Relaxed structures from a DFT study of these cases:
- a Si vacancy with added 4 H near the interface of HfSiO4 on Si(001)
- a Si vacancy near the interface of HfSiO4 on Si(001)

They can include metastable forms and reference structures, such as a clean host or a free molecule. Learned potentials proposed many of the starting structures, and made any amorphous part.

A periodic cell (H8Hf19O88Si122, charge +1, net moment 1 μB), relaxed in r2SCAN:
237
Lattice="10.8885 0 0 0 10.8885 0 -1.2979 0.0441 32.6726" pbc="T T T"
O 1.198 3.928 0.036
O 9.232 1.42 0.118
O 3.586 6.807 0.057
Si 0.247 5.216 0.43
Si 4.821 5.766 0.423
Si 5.628 10.241 0.437
Si 8.096 2.495 0.613
Si 7.426 8.637 0.598
Si 10.339 0.343 0.668
Si 2.272 2.873 0.716
Si 2.547 7.918 0.71
Si 6.479 1.229 1.747
Si 9.326 4.172 1.705
Si 6.447 6.861 1.772
Si 3.84 9.521 1.833
Si 3.839 4.135 1.873
Si 9.185 9.555 1.851
Si 1.035 1.405 2.018
Si 1.101 6.713 2.038
Si 5.184 2.671 3.121
Si 7.884 5.473 3.058
Si 10.552 8.158 3.19
Si 2.458 10.873 3.199
Si 7.853 0.008 3.251
Si 10.573 2.835 3.26
Si 5.115 8.134 3.252
Si 2.501 5.409 3.353
Si 3.802 1.367 4.542
Si 6.559 4.068 4.463
Si 9.187 6.8 4.531
Si 1.073 9.508 4.535
Si 9.222 1.408 4.567
Si 6.495 9.509 4.581
Si 1.078 4.085 4.651
Si 3.812 6.809 4.665
Si 10.607 0.013 5.881
Si 2.438 2.69 5.942
Si 7.872 2.747 5.918
Si 5.214 5.411 5.899
Si 10.571 5.47 5.921
Si 7.856 8.147 5.924
Si 5.139 10.882 5.913
Si 2.407 8.174 5.952
Si 6.518 1.349 7.249
Si 3.821 4.074 7.247
Si 9.238 9.531 7.236
Si 1.072 1.334 7.294
Si 9.241 4.092 7.291
Si 1.032 6.816 7.292
Si 6.528 6.775 7.304
Si 3.783 9.531 7.297
Si -0.289 2.712 8.64
Si 5.168 2.704 8.59
Si 2.439 5.443 8.585
Si -0.332 8.182 8.635
Si 5.152 8.153 8.642
Si 7.881 10.874 8.607
Si 7.889 5.432 8.673
Si 2.424 10.872 8.664
Si 9.222 1.337 9.989
Si 3.825 1.371 9.958
Si 6.533 4.012 9.977
Si 1.102 4.092 9.962
Si 3.773 6.788 9.98
Si 9.21 6.831 10.033
Si 1.038 9.505 9.997
Si 6.527 9.523 9.998
Si 5.193 0.043 11.324
Si 2.481 2.729 11.304
Si 5.129 5.358 11.274
Si -0.256 5.467 11.309
Si 2.399 8.143 11.34
Si -0.32 10.865 11.35
Si 7.866 2.663 11.386
Si 7.832 8.181 11.442
Si 1.104 1.367 12.597
Si 9.299 4.068 12.613
Si 3.742 9.611 12.579
Si 3.853 4.031 12.726
Si 6.54 6.579 12.652
Si 1.076 6.781 12.743
Si 6.506 1.323 12.822
Si 9.235 9.535 12.79
H 4.545 8.784 13.509
H 5.424 7.044 13.73
Si -0.159 2.781 13.912
Si 2.462 0.074 13.969
Si 7.934 5.319 14.025
Si 2.506 5.423 14.056
Si -0.296 8.133 14.114
Si 5.189 2.734 14.207
Si 7.901 10.884 14.208
H 5.751 8.896 14.928
Si 4.198 6.763 15.018
Si 9.367 1.481 15.255
Si 1.145 9.579 15.314
Si 1.134 4.063 15.42
Si 9.121 6.805 15.395
Si 3.714 1.387 15.482
Si 6.667 4.033 15.567
Si 6.691 9.617 15.853
H 3.209 7.386 16.459
Si -0.118 0.194 16.561
Si -0.434 5.337 16.578
Si 5.718 5.929 16.569
Si 8.443 2.967 16.806
Si 4.951 10.845 16.85
Si 2.054 2.43 16.887
Si 7.412 7.567 16.898
Si 2.61 8.735 16.925
O 9.45 4.208 17.236
O 0.94 1.246 17.298
O 3.884 9.67 17.437
H 10.01 10.336 17.592
O 0.344 6.272 17.657
H 4.972 5.698 17.834
O 8.285 2.037 18.102
O 5.324 0.878 18.152
O 2.369 2.951 18.384
O 1.924 8.49 18.368
O 7.684 7.47 18.505
Hf 0.549 7.2 19.348
O 3.129 0.645 19.661
Si 4.761 1.027 19.653
O 9.892 8.604 19.801
O -0.283 0.45 19.876
Hf 8.855 1.724 19.99
Hf 1.524 2.133 20.044
O 9.827 5.902 20.026
O 4.135 7.791 19.995
Hf 3.139 9.469 20.087
O -0.112 3.28 20.174
O 4.368 5.085 20.245
O 1.982 6.272 20.235
O 7.509 0.4 20.317
O 5.069 2.474 20.272
O 8.324 3.65 20.438
Hf 8.236 7.298 20.402
O 5.186 10.572 20.521
O 1.232 9.156 20.567
Si -0.25 9.851 20.589
Si 9.707 4.403 20.739
Si 3.542 6.422 20.679
Si 4.248 3.674 21.036
O 2.7 3.238 21.116
O 7.577 8.997 21.283
Si 6.618 10.382 21.467
O 7.044 6.238 21.678
O 1.387 0.979 21.939
O 9.325 1.704 22.129
O -0.709 9.963 22.13
O 3.178 9.817 22.154
O 9.934 4.747 22.314
O 3.619 6.673 22.253
O 9.297 7.38 22.355
O 4.896 3.939 22.529
O 5.731 9.258 22.635
O 6.916 0.586 22.674
Si 2.663 0.36 22.801
O 3.834 1.416 22.941
Si 8.014 1.692 23.146
Si 9.661 6.058 23.241
Hf 7.347 8.024 23.224
Hf -0.194 0.433 23.373
O 7.32 3.128 23.393
Hf 6.557 5.058 23.365
Hf 4.146 8.204 23.387
O 5.734 6.978 23.931
O 8.252 5.94 24.079
O 2.092 8.015 24.054
O 1.845 0.075 24.178
Hf 4.59 2.721 24.24
O 0.053 6.205 24.185
O 8.899 1.028 24.378
O 7.831 9.171 24.675
Si 1.345 6.837 24.903
O 5.666 1.306 25.031
O -0.241 10.041 24.984
O 5.625 4.414 25.188
O 2.445 5.681 25.22
O 3.976 9.255 25.192
O 3.011 3.131 25.346
Hf 1.747 9.445 25.77
Hf 8.855 10.341 25.828
Si 2.521 4.407 26.221
O 0.957 7.688 26.224
Si 5.905 1.113 26.598
Si 4.536 9.289 26.717
O 7.445 0.708 26.932
O 1.057 4.293 26.934
O -1.055 1.184 26.961
O 5.657 8.177 27.076
O 5.071 10.744 27.12
Hf 5.707 4.445 27.244
O 5.606 2.516 27.302
O 1.189 10.615 27.27
O 8.966 9.178 27.416
O 3.578 4.631 27.458
O 3.158 9.11 27.533
O 7.625 4.729 27.747
Si 0.201 0.788 27.842
O 1.134 2.028 28.394
Si 5.798 7.667 28.637
Hf 8.401 1.115 28.698
O 5.182 6.162 28.655
Hf 0.595 4.104 28.783
O 9.564 3.216 28.899
Si 8.465 8.902 28.92
Si 8.645 4.611 28.998
O 7.38 7.688 29.018
O 3.55 0.864 29.057
O -0.925 5.622 29.057
O -0.6 0.328 29.207
O 5.25 3.828 29.533
O 7.833 10.28 29.477
Si 2.318 1.708 29.572
O 1.617 5.726 29.637
O 4.902 8.589 29.593
Hf 3.668 5.06 29.698
Hf 3.341 9.798 29.67
O 7.158 2.089 29.789
O -1.086 8.522 29.822
O 2.406 3.319 29.897
O 1.617 8.772 29.929
O 7.719 4.564 30.34
Si 6.538 3.417 30.431
Hf 0.176 7.025 30.391
O 1.59 0.662 30.59
Hf 0.199 10.102 30.736
O 3.983 5.385 31.584
O 3.846 10.274 31.563
O -0.955 6.101 31.709
H 6.548 8.275 31.902
O 6.093 3.199 31.961
O -1.044 10.791 32.035
O 0.394 8.425 32.056
H 1.677 2.209 32.301

A periodic cell (H8Hf19O88Si122, charge +2), relaxed in r2SCAN:
237
Lattice="10.8885 0 0 0 10.8885 0 -1.2979 0.0441 32.6726" pbc="T T T"
O 1.169 3.935 0.029
O 9.206 1.419 0.119
O 3.56 6.807 0.054
Si 0.228 5.229 0.428
Si 4.801 5.776 0.434
Si 5.62 10.251 0.46
Si 8.075 2.498 0.611
Si 7.406 8.639 0.601
Si 10.319 0.346 0.663
Si 2.242 2.88 0.711
Si 2.535 7.924 0.724
Si 9.301 4.183 1.695
Si 6.457 1.239 1.753
Si 6.421 6.873 1.78
Si 3.823 9.529 1.841
Si 9.164 9.558 1.847
Si 3.809 4.139 1.87
Si 1.008 1.413 2.015
Si 1.078 6.717 2.041
Si 5.149 2.674 3.118
Si 7.854 5.476 3.051
Si 7.828 0.009 3.247
Si 10.522 8.159 3.186
Si 2.428 10.877 3.193
Si 10.541 2.842 3.251
Si 5.092 8.144 3.258
Si 2.473 5.409 3.354
Si 3.766 1.371 4.537
Si 6.524 4.073 4.451
Si 9.153 6.802 4.523
Si 1.041 9.513 4.522
Si 9.191 1.412 4.555
Si 1.042 4.085 4.646
Si 6.466 9.52 4.586
Si 3.784 6.814 4.656
Si 10.572 0.016 5.865
Si 2.395 2.686 5.937
Si 7.832 2.748 5.9
Si 5.178 5.412 5.888
Si 10.53 5.469 5.913
Si 7.821 8.146 5.92
Si 2.375 8.18 5.932
Si 5.099 10.892 5.914
Si 6.48 1.368 7.242
Si 3.775 4.081 7.228
Si 9.205 9.536 7.218
Si 1.026 1.329 7.287
Si 9.194 4.084 7.276
Si 1.004 6.817 7.262
Si 6.487 6.773 7.293
Si 3.736 9.535 7.284
Si -0.343 2.706 8.631
Si 5.113 2.726 8.582
Si 2.391 5.443 8.568
Si 5.103 8.149 8.621
Si 10.533 8.182 8.6
Si 7.842 10.881 8.583
Si 7.839 5.42 8.667
Si 2.37 10.864 8.658
Si 3.772 1.376 9.927
Si 1.05 4.09 9.937
Si 6.484 9.522 9.949
Si 9.171 1.332 9.982
Si 6.481 4.019 9.993
Si 3.722 6.79 9.962
Si 9.213 6.799 9.978
Si 0.992 9.483 9.995
Si 5.143 0.044 11.272
Si 2.425 2.734 11.273
Si -0.3 5.445 11.315
Si 5.048 5.39 11.319
Si 2.349 8.117 11.347
Si -0.384 10.836 11.337
Si 7.796 2.647 11.39
Si 7.829 8.179 11.356
Si 1.043 1.358 12.536
Si 6.647 6.542 12.51
Si 3.737 9.585 12.527
Si 9.208 4.07 12.607
Si 3.762 4.022 12.735
Si 6.433 1.289 12.807
Si 1.028 6.748 12.762
Si 9.159 9.499 12.776
H 4.652 8.782 13.375
Si 2.439 0.081 13.903
Si -0.297 2.68 13.89
Si 2.345 5.306 14.114
Si 7.853 5.338 14.09
Si -0.385 8.085 14.094
Si 5.114 2.716 14.167
H 4.807 7.042 14.151
Si 7.757 10.78 14.201
H 5.587 8.825 15.002
Si 9.228 1.371 15.221
Si 1.044 9.617 15.155
Si 4.021 6.449 15.279
Si 0.982 3.916 15.393
Si 3.666 1.379 15.451
Si 9.086 6.782 15.474
Si 6.567 3.97 15.561
H 3.426 7.789 15.883
Si 6.548 9.539 15.899
Si -0.204 0.132 16.504
Si -0.555 5.161 16.584
Si 8.292 2.82 16.779
Si 5.678 5.785 16.757
Si 2.471 8.855 16.773
Si 1.981 2.348 16.862
Si 4.842 10.856 16.886
Si 7.345 7.52 16.975
O 0.866 1.171 17.208
O 9.237 4.102 17.173
O 3.651 9.779 17.414
H 9.982 10.229 17.547
O 0.274 5.81 17.787
O 1.676 8.04 17.841
O 8.224 1.925 18.109
H 5.135 5.376 18.07
O 5.245 0.87 18.192
O 2.35 2.816 18.362
O 7.711 7.493 18.564
Hf 0.613 7.055 19.217
O 4.096 7.776 19.347
Si 4.77 1.06 19.723
O -0.148 0.456 19.848
O 10.08 8.549 19.8
O 3.186 0.613 19.873
Hf 8.954 1.698 19.965
Hf 1.595 2.129 20.118
O 9.849 5.873 20.089
O -0.063 3.267 20.226
O 2.072 6.203 20.153
O 1.511 9.229 20.235
O 7.633 0.372 20.343
O 5.115 2.524 20.304
Si 3.638 6.566 20.34
O 4.504 5.198 20.359
Hf 8.362 7.319 20.44
Hf 3.471 9.383 20.432
O 8.374 3.591 20.464
Si -0.002 9.828 20.485
O 5.308 10.604 20.574
Si 9.737 4.374 20.792
O 2.764 3.34 21.096
Si 4.316 3.743 21.084
O 7.695 9.017 21.356
Si 6.75 10.412 21.512
O 7.156 6.245 21.696
O 3.704 7.52 21.685
O 1.439 1.1 22.043
O 9.412 1.644 22.123
O -0.36 9.892 22.057
O 9.932 4.737 22.373
O 9.377 7.405 22.408
O 3.246 9.964 22.38
O 4.955 4.004 22.583
O 6.983 0.641 22.693
O 5.823 9.313 22.675
Si 2.707 0.52 22.931
O 3.877 1.574 22.986
Si 8.116 1.705 23.154
Hf 7.413 8.013 23.244
Si 9.72 6.074 23.283
Hf -0.126 0.394 23.364
O 7.448 3.153 23.409
Hf 6.665 5.041 23.373
Hf 4.236 8.311 23.476
O 5.704 6.957 23.841
O 8.303 6.001 24.13
O 2.219 7.965 24.064
O 0.131 6.203 24.202
O 1.87 0.201 24.29
Hf 4.66 2.788 24.339
O 8.979 1.019 24.383
O 7.869 9.174 24.692
Si 1.422 6.831 24.928
O 5.693 1.296 25.046
O -0.191 9.993 24.977
O 5.717 4.464 25.208
O 2.508 5.661 25.235
O 4.02 9.37 25.235
O 3.063 3.129 25.424
Hf 1.786 9.475 25.805
Hf 8.914 10.344 25.84
O 1.03 7.697 26.232
Si 2.555 4.413 26.271
Si 5.952 1.133 26.614
Si 4.574 9.345 26.767
O 7.495 0.731 26.927
O -1.013 1.191 26.964
O 1.087 4.321 26.966
O 5.678 8.205 27.089
O 5.127 10.783 27.193
O 5.644 2.555 27.277
Hf 5.751 4.487 27.288
O 1.202 10.605 27.306
O 9.004 9.184 27.424
O 3.612 4.663 27.497
O 3.187 9.142 27.555
O 7.662 4.756 27.782
Si 0.233 0.805 27.863
O 1.171 2.043 28.404
Hf 8.432 1.134 28.705
O 5.208 6.195 28.68
Si 5.824 7.698 28.657
Hf 0.621 4.119 28.814
O 9.592 3.226 28.922
Si 8.495 8.919 28.929
Si 8.677 4.623 29.035
O 7.407 7.708 29.028
O 3.578 0.885 29.083
O -0.895 5.632 29.087
O -0.575 0.354 29.224
O 5.282 3.857 29.525
O 7.861 10.298 29.475
Si 2.345 1.726 29.594
O 4.93 8.628 29.606
Hf 3.688 5.084 29.718
O 1.643 5.744 29.658
Hf 3.357 9.822 29.7
O 7.17 2.101 29.779
O -1.058 8.54 29.831
O 2.43 3.337 29.92
O 1.636 8.786 29.956
Si 6.554 3.424 30.436
O 7.746 4.562 30.372
Hf 0.2 7.045 30.415
O 1.611 0.676 30.603
Hf 0.213 10.12 30.754
O 3.995 5.397 31.606
O 3.848 10.291 31.585
O -0.957 6.127 31.718
H 6.516 8.279 31.901
O 6.077 3.194 31.953
O -1.054 10.808 32.032
O 0.388 8.449 32.075
H 1.648 2.213 32.3

A periodic cell (H8Hf19O88Si122), relaxed in HSE06:
237
Lattice="10.8885 0 0 0 10.8885 0 -1.2979 0.0441 32.6726" pbc="T T T"
O 9.252 1.424 0.143
O 1.205 3.938 0.075
O 3.6 6.816 0.083
Si 4.83 5.772 0.432
Si 5.632 10.247 0.446
Si 0.255 5.224 0.456
Si 8.113 2.498 0.623
Si 7.433 8.653 0.626
Si 10.352 0.344 0.691
Si 2.282 2.885 0.746
Si 2.555 7.925 0.718
Si 9.336 4.178 1.722
Si 6.491 1.236 1.756
Si 6.458 6.868 1.784
Si 3.849 9.525 1.847
Si 3.852 4.148 1.895
Si 9.192 9.568 1.88
Si 1.047 1.41 2.039
Si 1.111 6.726 2.054
Si 5.199 2.681 3.136
Si 7.896 5.483 3.073
Si 10.563 8.169 3.212
Si 2.474 10.88 3.217
Si 7.86 0.023 3.27
Si 10.584 2.842 3.276
Si 5.129 8.141 3.263
Si 2.514 5.425 3.373
Si 6.575 4.078 4.479
Si 9.198 6.808 4.546
Si 3.816 1.378 4.557
Si 9.234 1.419 4.586
Si 1.089 9.518 4.552
Si 6.502 9.52 4.596
Si 1.089 4.095 4.665
Si 3.833 6.82 4.683
Si 5.151 0.009 5.932
Si 10.622 0.025 5.895
Si 7.887 2.76 5.935
Si 5.231 5.418 5.919
Si 10.584 5.479 5.935
Si 7.864 8.156 5.934
Si 2.451 2.7 5.955
Si 2.433 8.19 5.964
Si 9.251 9.539 7.24
Si 1.086 1.347 7.311
Si 6.529 1.369 7.266
Si 3.836 4.079 7.265
Si 9.253 4.104 7.31
Si 1.065 6.825 7.288
Si 6.544 6.785 7.323
Si 3.798 9.551 7.32
Si 5.179 2.717 8.62
Si 2.46 5.454 8.598
Si -0.298 8.187 8.614
Si 7.893 10.885 8.608
Si -0.272 2.728 8.656
Si 7.906 5.443 8.695
Si 5.166 8.166 8.657
Si 2.439 10.896 8.691
Si 3.84 1.386 10.004
Si 9.225 1.353 9.988
Si 1.131 4.101 9.979
Si 6.52 4.05 10.007
Si 3.784 6.803 9.999
Si 9.276 6.837 10.016
Si 1.04 9.515 9.996
Si 6.556 9.528 10.002
Si 5.203 0.019 11.348
Si 5.149 5.418 11.33
Si -0.217 5.471 11.33
Si 2.389 8.15 11.342
Si -0.314 10.881 11.343
Si 7.859 2.675 11.377
Si 2.512 2.775 11.353
Si 7.91 8.175 11.388
Si 1.111 1.377 12.585
Si 9.301 4.066 12.598
Si 6.599 6.675 12.648
Si 3.732 9.592 12.599
Si 6.501 1.339 12.818
Si 3.855 4.112 12.796
Si 1.101 6.792 12.786
Si 9.243 9.546 12.777
H 4.47 8.71 13.527
H 5.791 7.415 13.645
Si -0.209 2.734 13.889
Si 2.449 0.074 13.96
Si 7.945 5.336 13.979
Si -0.283 8.166 14.113
Si 5.183 2.747 14.207
Si 2.5 5.466 14.174
Si 7.871 10.868 14.189
H 5.636 8.94 14.941
Si 9.337 1.443 15.251
Si 1.192 9.563 15.332
Si 1.065 4.032 15.357
Si 9.116 6.82 15.36
Si 3.697 1.389 15.472
Si 6.659 4.075 15.518
Si 6.635 9.617 15.825
Si 3.536 6.454 16.094
Si -0.105 0.174 16.536
Si -0.475 5.319 16.535
Si 5.741 5.905 16.666
Si 2.015 2.443 16.842
Si 8.396 2.969 16.759
Si 7.399 7.587 16.849
Si 2.743 8.575 16.829
Si 4.929 10.85 16.855
O 9.401 4.204 17.192
H 2.858 5.648 17.156
O 0.923 1.252 17.275
O 3.881 9.669 17.493
O 0.285 6.235 17.639
H 10.026 10.321 17.573
O 5.309 0.911 18.134
O 8.238 2.068 18.078
H 5.577 5.505 18.089
O 2.328 2.971 18.339
O 1.992 8.386 18.279
O 7.704 7.531 18.459
Hf 0.564 7.216 19.275
O 3.131 0.686 19.646
Si 4.759 1.055 19.636
O -0.317 0.482 19.832
O 9.906 8.607 19.77
Hf 8.832 1.759 19.948
Hf 3.157 9.47 19.908
Hf 1.513 2.152 19.995
O 9.816 5.922 20.006
O 4.135 7.789 20.008
O -0.129 3.295 20.15
O 4.341 5.101 20.24
O 1.954 6.298 20.241
O 7.501 0.427 20.299
O 5.068 2.497 20.26
Hf 8.242 7.322 20.349
O 8.319 3.677 20.43
O 1.253 9.235 20.408
Si -0.241 9.88 20.519
O 5.189 10.588 20.478
Si 9.704 4.427 20.715
Si 3.513 6.433 20.676
Si 4.23 3.686 21.014
O 2.688 3.245 21.084
O 7.573 9.015 21.248
Si 6.614 10.399 21.431
O 7.051 6.262 21.653
O 1.374 0.997 21.897
O 9.317 1.706 22.107
O 3.167 9.815 22.066
O -0.662 9.961 22.07
O 9.939 4.769 22.289
O 3.599 6.671 22.251
O 9.284 7.398 22.335
O 4.881 3.945 22.508
O 5.73 9.279 22.601
Si 2.653 0.345 22.725
O 6.913 0.592 22.65
O 3.81 1.409 22.928
Si 8.006 1.7 23.119
Si 9.65 6.076 23.21
Hf 7.336 8.038 23.178
Hf -0.199 0.44 23.316
Hf 6.55 5.078 23.321
Hf 4.123 8.237 23.325
O 7.306 3.132 23.363
O 5.723 6.994 23.875
O 8.243 5.942 24.047
O 2.081 8.018 24.032
O 1.833 0.05 24.103
Hf 4.576 2.724 24.202
O 0.037 6.22 24.163
O 8.893 1.032 24.349
O 7.844 9.156 24.654
Si 1.328 6.847 24.881
O 5.659 1.33 25.018
O -0.248 10.064 24.95
O 5.626 4.419 25.166
O 2.418 5.691 25.22
O 3.956 9.247 25.173
O 3.013 3.153 25.326
Hf 1.728 9.462 25.719
Hf 8.847 10.346 25.792
Si 2.52 4.416 26.21
O 0.938 7.711 26.19
Si 5.898 1.121 26.577
Si 4.51 9.299 26.697
O 7.432 0.7 26.916
O 1.069 4.283 26.938
O -1.071 1.193 26.962
O 5.627 8.187 27.065
O 5.052 10.756 27.085
Hf 5.709 4.448 27.211
O 1.189 10.655 27.211
O 5.619 2.521 27.294
O 3.584 4.637 27.444
O 8.97 9.204 27.406
O 3.144 9.133 27.527
O 7.625 4.731 27.735
Si 0.195 0.791 27.825
O 1.118 2.026 28.404
O 5.181 6.161 28.64
Si 5.785 7.671 28.618
Hf 8.399 1.108 28.677
Hf 0.591 4.104 28.779
O 9.561 3.219 28.885
Si 8.465 8.91 28.901
Si 8.641 4.606 28.984
O 7.369 7.706 28.986
O 3.528 0.859 29.071
O -0.929 5.614 29.06
O -0.598 0.314 29.188
O 5.251 3.83 29.547
O 7.839 10.281 29.472
Si 2.298 1.705 29.58
O 1.609 5.722 29.642
O 4.89 8.579 29.585
Hf 3.673 5.054 29.699
Hf 3.339 9.795 29.675
O 7.167 2.092 29.774
O -1.096 8.514 29.816
O 2.399 3.318 29.887
O 1.606 8.79 29.926
O 7.72 4.562 30.326
Si 6.547 3.412 30.426
Hf 0.165 7.02 30.397
O 1.57 0.673 30.605
Hf 0.186 10.103 30.738
O 3.97 5.389 31.587
O 3.849 10.269 31.572
O -0.945 6.096 31.726
H 6.562 8.297 31.932
O 6.123 3.193 31.96
O 0.409 8.42 32.053
O -1.04 10.779 32.058
H 1.682 2.23 32.322
